orthorhombic CsYbCoO3 in No. 63 / r²SCAN+U / average net Bader charge per Cs atom 0.84 e / average net Bader charge per Yb atom 2.07 e / average net Bader charge per Co atom 1.19 e / average net Bader charge per O atom -1.37 e